Computed values

an adsorbed Cp layer on the Al-terminated NiAl(100) surface (supercell area of 1.49 nm²) was studied in optB88-vdW//rev-vdW-DF2 (remark: not checked against measurements), where its mean energy of formation per adsorbate from CH4(g) and H2(g) at 0.7 per nm² equals 3.65 eV, its mean energy of formation per adsorbate from CH4(g) and H2(g) at 1.3 per nm² equals 3.69 eV, its mean energy of formation per adsorbate from CH4(g) and H2(g) at 2.0 per nm² equals 3.73 eV, its mean energy of formation per adsorbate from CH4(g) and H2(g) at 2.7 per nm² equals 3.75 eV, its mean energy of formation per adsorbate from CH4(g) and H2(g) at 3.3 per nm² equals 4.15 eV and its mean energy of formation per adsorbate from CH4(g) and H2(g) at 4.0 per nm² equals 4.47 eV.
Within RPBE//rev-vdW-DF2, an OH overlayer on Al-terminated D023-ZrAl3(110) (supercell area of 1.47 nm²) (remark: not checked against measurements; the surface itself rearranges; lies above a mixture of thinner and denser layers in rev-vdW-DF2) is found to have a mean energy of formation per adsorbate from H2O(g) and H2(g) at 8.2 per nm² of -1.05 eV.
Within optB88-vdW//rev-vdW-DF2, NH/Ir(100) (supercell area of 1.19 nm²) (remark: lies above a mixture of thinner and denser layers in rev-vdW-DF2) is found to have a mean energy of formation per adsorbate from NH3(g) and H2(g) at 11.8 per nm² of 0.34 eV.
an adlayer of hfac on Al/Cu-terminated θ-CuAl2(101) (1.88 nm² cell, hfac: hexafluoroacetylacetonate) was studied in r2SCAN+rVV10//rev-vdW-DF2 (remark: not checked against measurements; the surface itself rearranges), where its average formation energy per adsorbate at a coverage of 0.5 nm⁻², relative to gas-phase H2O, CH4, HF and H2 equals 8.07 eV, its average formation energy per adsorbate at a coverage of 2.1 nm⁻², relative to gas-phase H2O, CH4, HF and H2 equals 8.23 eV and its average formation energy per adsorbate at a coverage of 2.7 nm⁻², relative to gas-phase H2O, CH4, HF and H2 equals 8.29 eV.
an adlayer of atomic N on Si/Ti-terminated Ti5Si3(0001) (1.44 nm² cell) was studied in optB88-vdW//rev-vdW-DF2 (remark: not checked against measurements), where its ΔE_f per adsorbate at 2.1 nm^-2 vs. N2(g), mean equals -4.36 eV and its ΔE_f per adsorbate at 4.2 nm^-2 vs. N2(g), mean equals -3.06 eV.